Calculated properties

Ca2InGa2GeSi2O12F [P21/m] | DFT (r2SCAN) | formation energy from the elements -2.60 eV atom⁻¹
tetragonal BeGeP2 [P-4m2, no. 115] | DFT (r2SCAN) | calculated E_gap 0.57 eV
BaSrW2O2N4 [Pc] | r²SCANh | formation energy from the elements -1.55 eV atom⁻¹
tetragonal Ti2TaWC4 [I-4m2, no. 119] | DFT (r2SCAN) | calculated density 10.17 g cm⁻³ | ΔE vs. competing phases 53 meV/atom | cohesive energy Ec 7.68 eV atom⁻¹ | DOS at the Fermi level 0.28 per eV per atom
tetragonal Cu3InS4 [I-42m, no. 121] | DFT (PBEsol) | line resistivity at 8 nm linewidth and 300 K (square cross-section) 38.0 uOhm cm
tetragonal BeSiN2 [P-4m2, no. 115], start: r²SCAN | GW (G0W0@r²SCAN) | calculated E_gap 5.58 eV
MgGa4Al7Nb3O24 [Cm] | hybrid DFT (HSE06) | calculated minimum direct band gap 2.12 eV
orthorhombic LiZnInAsP [Pmm2, no. 25] | DD-r²SCANH with spin-orbit coupling | calculated E_gap 1.20 eV
MgIn2SiP4 [I-42m], carriers: electrons | a thermal average over PBEsol's bands (fitted to HSE06's, with spin-orbit coupling) | n-type conductivity effective mass from HSE06 bands 0.266 m_e
luzonite-type In3GaAs4 [P-43m, no. 215] | r²SCAN+rVV10 | formation energy from the elements -0.37 eV atom⁻¹
monoclinic U2Re2C3 [C2/m, no. 12] | DFT (r2SCAN) | calculated density 15.10 g cm⁻³ | ΔE vs. competing phases -37 meV/atom | cohesive energy Ec 7.27 eV atom⁻¹ | DOS at the Fermi level 0.46 per eV per atom
triclinic Ga2OF4 [P-1, no. 2] | r²SCAN+rVV10 | bulk modulus B0 106 GPa